{"formula": "C", "sg": "Fd-3m", "case": "Re on C's site, charge 0, spin 1/2, about D2d symmetry, nucleus: C with 4 C at 1.54 to 1.56 Å, 2.97 Å from the atom with the most spin, mean of 4 alike", "xc": "PBEsol on HSE06 geometries", "A_iso(¹³C) [MHz]": 0.59, "¹³C anisotropic hyperfine parameter b (A∥ = a + 2b) [MHz]": 0.73, "local spin population from Voronoi analysis [electrons]": 0.003}